[PBEsol] wurtzite AlN with 8.33% Gd on the cation sublattice, (0001) film at 0% biaxial strain, one quasi-random Al44Gd4N48 cell, lowest unconstrained path found for polarization reversal in 48 formula units (remark: not checked against measurements): switching barrier Eb = 70.6 meV per formula unit
[optB88-vdW//rev-vdW-DF2] the reaction CCH2CHC* → CCHCHC* + H* on Ir(111) (remark: not checked against measurements): reaction energy with each species adsorbed separately = -0.08 eV
[ωB97M-V/SMD//B3LYP-D4 with no outer waters] monoanion [CrCl2(OH)2(H2O)2]⁻ in water solution, octahedral, quartet: energy of the highest occupied molecular orbital = -9.202 eV, energy of the lowest unoccupied molecular orbital (which may be diffuse) = 0.596 eV, solvation free energy (continuum model) = -342.6 kJ/mol, electric dipole moment with respect to the center of mass = 11.48 D
[PBE0-D3(BJ)/SMD//B3LYP-D4 with no outer waters and a literature proton hydration energy] acid–base equilibrium [Co(C2H7NO)(H2O)4]²⁺ ⇌ H⁺ + [Co(C2H7NO)(OH)(H2O)3]⁺ in aqueous medium, ligand, in any protonation state: ethanolamine (remark: the same calculation in ωB97M-V/SMD missed its lab check; the method's mean absolute error on like measurements is 4.1 log units): ionisation constant pKa at 25 °C = 11.2
[HSE06 on r2SCAN geometries] a-InGaZnO (In:Ga:Zn = 2:1:1), Ga atom (bonded to 5 O at 1.88 to 2.12 Å), defect-free, quenched sample 1 (remark: such values missed their lab check; a learned potential made the glass): ⁷¹Ga quadrupolar coupling constant C_Q = -27.6 MHz
[PBEsol] zb-AlN:Lu with Lu on 25% of cation sites, stress-free, one quasi-random Al36Lu12N48 cell (remark: not checked against measurements): relative energy (wurtzite phase = 0) = 97.9 meV per formula unit
[optB88-vdW//r2SCAN+rVV10] bare Mo(110), 3-hexyne adsorbed, 1.12 nm² cell (remark: not checked against measurements): ΔE_ads for the molecularly adsorbed state (negative = stable) = -4.00 eV
[HSE06 on r2SCAN+rVV10 geometries] slab model of the orthorhombic Pca21 HfO2 (001) surface (free-standing, 6 cation layers), polar axis c, with 4 H2O taken up on each face per 26 Å² cell, faces named by its polarization as cut (remark: not checked against measurements; the film left that phase as it relaxed, and what it became depends on the search; some molecules are loosely bound and turn easily; sensitive to the arrangement of H): E_vac at the face with positive polarisation charge referenced to E_vac at the face with negative polarisation charge = -0.63 eV